DFT results

monoclinic WO3 (tungsten trioxide) (#14), Fe replacing W by HSE (remark: this charge state isn't settled) -> distance from the Fe atom to its nearest neighbour, O (charge +2) 1.67 Å, displacement of the Fe atom from the lattice site (charge +2) 0.91 Å, distance from the Fe atom to its nearest neighbour, O (charge +1) 1.65 Å, displacement of the Fe atom from the lattice site (charge +1) 0.52 Å, distance from the Fe atom to its nearest neighbour, O (charge -3) 1.86 Å, displacement of the Fe atom from the lattice site (charge -3) 0.05 Å
tetragonal rutile tin dioxide, Fe in an interstitial position by r²SCAN -> distance from the Fe atom to its nearest neighbour, O (charge +2) 1.91 Å
α-Ga2O3 (R-3c), Fe on Ga's site by HSE -> distance from the Fe atom to its nearest neighbour, O (charge -1) 1.99 Å, displacement of the Fe atom from the lattice site (charge -1) 0.06 Å
rhombohedral ZnInGaO4 (indium gallium zinc oxide) (#160), Fe replacing In by HSE (remark: this charge state isn't settled) -> distance from the Fe atom to its nearest neighbour, O (charge +2) 1.90 Å, displacement of the Fe atom from the lattice site (charge +2) 0.02 Å, distance from the Fe atom to its nearest neighbour, O (charge +1) 1.91 Å, displacement of the Fe atom from the lattice site (charge +1) 0.02 Å, distance from the Fe atom to its nearest neighbour, O (charge 0) 2.05 Å, displacement of the Fe atom from the lattice site (charge 0) 0.03 Å
tetragonal BaTiO3 (P4mm), Fe on Ba's site by DD-RSH-CAM (remark: the perfect host is probably unstable at 0 K; this charge state isn't settled) -> distance from the Fe atom to its nearest neighbour, O (charge +2) 1.81 Å, displacement of the Fe atom from the lattice site (charge +2) 1.34 Å, distance from the Fe atom to its nearest neighbour, O (charge +1) 1.93 Å, displacement of the Fe atom from the lattice site (charge +1) 1.19 Å, distance from the Fe atom to its nearest neighbour, O (charge 0) 2.04 Å, displacement of the Fe atom from the lattice site (charge 0) 1.16 Å
HfZrO4 (Cmmm), Fe on Zr's site by HSE (remark: this charge state isn't settled) -> distance from the Fe atom to its nearest neighbour, O (charge -2) 2.11 Å, displacement of the Fe atom from the lattice site (charge -2) 0.00 Å
cuprite cuprous oxide, Fe in an interstitial position by HSE (remark: the guest may have taken a host atom's site) -> distance from the Fe atom to its nearest neighbour, O (charge +2) 1.84 Å
α-alumina, Fe in an interstitial position by HSE -> distance from the Fe atom to its nearest neighbour, O (charge +4) 1.84 Å, distance from the Fe atom to its nearest neighbour, O (charge +3) 1.88 Å, distance from the Fe atom to its nearest neighbour, O (charge +2) 1.94 Å, distance from the Fe atom to its nearest neighbour, O (charge +1) 2.05 Å, distance from the Fe atom to its nearest neighbour, O (charge 0) 2.11 Å, distance from the Fe atom to its nearest neighbour, O (charge -2) 2.11 Å